{"formula": "(10-1)-oriented monoclinic Sc5O6 surface", "sg": "C2/m, #12", "xc": "r²SCAN", "E_vac − EF [eV]": 1.80}
{"formula": "orthorhombic DyNiGa2", "sg": "Cmcm, #63", "xc": "r²SCAN", "remark": "4f levels left out", "calculated bandgap [eV]": 0.00}
{"formula": "monoclinic Sc11InAl12N24", "sg": "Pm, #6", "xc": "HSE06", "calculated band gap with SOC [eV]": 4.24, "ρ_calc [g/cm3]": 3.60, "energy above the convex hull of competing phases [meV per atom]": 189}
{"formula": "monoclinic Ca2Pd2In", "sg": "C2/c, #15", "xc": "r²SCAN", "enthalpy of formation [eV/atom]": -0.77}
{"formula": "rhombohedral BiSb3Te6", "sg": "R3m, #160", "case": "Nb_Sb", "xc": "the study of a defect in HSE06 (with r²SCAN+rVV10's lattice and size correction)", "EC − ED (HSE06) [eV]": 0.33, "deepest defect level from the nearest band edge (HSE06) [eV]": 0.22}
{"formula": "tetragonal Fe4Pt5", "sg": "I4/mmm, #139", "xc": "r²SCAN", "enthalpy of formation [eV/atom]": -0.25}
{"formula": "orthorhombic CaBe15Se8S8", "sg": "Fmm2, #42", "xc": "r²SCANh", "calculated band gap with SOC [eV]": 3.38, "ρ_calc [g/cm3]": 3.33, "energy above the convex hull of competing phases [meV per atom]": 97}
{"formula": "(11-20)-oriented rhombohedral Ti2Ta2In surface", "sg": "R-3m, #166", "xc": "r²SCAN", "E_vac − EF [eV]": 4.23}